Simulation summary

| formula | symmetry | functional | theoretical band gap [eV] |
|---|---|---|---|
| SrMg2As2 (strontium magnesium arsenide) | I4/mmm | r2SCAN | 0.88 |